Crystal	Space group	Method	Computed band gap [eV]
Ga5O12Sc3	Ia-3d	HSE06	5.45